DFT results

With r²SCAN molecular dynamics, we obtain for the recoil ejection of SiF3 from the surface of pristine Si(100) in the p(2×2) buckled-dimer reconstruction after an uptake of 6.8 HF nm⁻² (4.895 eV center-of-mass recoil of SiF3 along the outward normal, with its Si atom 1.17 Å below the highest atom and 1 Si-Si bond to the substrate, cell area 1.18 nm², T = 0 K, one trajectory) a kinetic energy of the SiF3 along the normal (at 16.3 fs) of 4.15 eV, a kinetic energy of the SiF3 along the normal (at 34.3 fs) of 3.02 eV, a kinetic energy of the SiF3 along the normal (at 53.8 fs) of 2.00 eV, a kinetic energy of the SiF3 along the normal (at 82.3 fs) of 0.98 eV and a kinetic energy of the SiF3 along the normal (at 122.8 fs) of 0.46 eV.